DFT results

HSE06 on r²SCAN geometries gives a Ga atom (bonded to 4 O; 3.61 Å from the defect) at an O vacancy holding one H (charge +1; as H on metal; the missing O was bonded to 1 In and 2 Ga; nearest metals Ga at 1.8 Å, Ga at 2.2 Å, In at 3.3 Å, In at 3.4 Å and Ga at 3.5 Å) in a-In–Ga–Zn–O with cation ratio In:Ga:Zn = 1:2:1 (remark: such values missed their lab check; a learned potential made the glass) a ⁷¹Ga quadrupolar coupling constant C_Q of 16.9 MHz. LAK on r²SCAN geometries predicts that a Ga atom (bonded to 4 O; 3.88 Å from the defect) at an O vacancy (charge +2; the missing O was bonded to 1 In, 1 Ga and 1 Zn; nearest metals In at 2.2 Å, Ga at 2.5 Å, Zn at 2.7 Å, Zn at 2.7 Å and In at 3.5 Å) in a-In–Ga–Zn–O with cation ratio In:Ga:Zn = 3:2:1 (remark: such values missed their lab check; a learned potential made the glass) has a ⁷¹Ga quadrupolar coupling constant C_Q of -10.9 MHz. r²SCAN predicts that a Ga atom (with a share of the trapped electrons; neighbours O at 1.88, 1.89 and 2.01 Å; nearest metal Zn at 2.39 Å; 3.34 Å from the defect) at interstitial H (charge -1; as a hydroxyl; nearest metals Ga at 2.5 Å, Zn at 2.6 Å, Ga at 2.7 Å, Zn at 2.7 Å and Zn at 2.9 Å) in amorphous oxide of Ga and Zn in the atomic ratio 2:1 (remark: such values missed their lab check; a learned potential made the glass; metals trap two of the electrons; includes a lasting rearrangement of the glass) has a ⁷¹Ga quadrupolar coupling constant C_Q of -30.8 MHz and a quadrupolar asymmetry parameter η_Q of 0.51. LAK on r²SCAN geometries predicts that a Ga atom (bonded to 5 O; 3.86 Å from the defect) at interstitial H (charge -1; as a hydroxyl; nearest metals In at 2.6 Å, In at 2.6 Å, Zn at 2.8 Å, In at 2.9 Å and Zn at 3.1 Å) in a-In–Ga–Zn–O with cation ratio In:Ga:Zn = 2:1:2 (remark: such values missed their lab check; a learned potential made the glass; it may ionize in a larger cell; metals trap two of the electrons, and in HSE06 such forms are almost never as stable as charge +1) has a ⁷¹Ga quadrupolar coupling constant C_Q of 12.9 MHz.